Simulation summary

When MoPt4 (1 1 0) (No. 139) (thickness t = 3.9 Å) is calculated with GGA-PBEsol, the WF is 5.44 eV.

We ran SOGGA on Ti2NbPd (1 1 0) (No. 123) (thickness t = 4.5 Å) and found that its WF is 4.21 eV.

We ran mBEEF on Ta3Au (1 1 0) (No. 123) (thickness t = 4.8 Å) and found that its WF is 4.53 eV.

When a (11-20) film of Mg2YAs2 (about 11 Å thick (on the ordered crystal's own axes)) is calculated with HISS+SOC, the WF is 3.27 eV.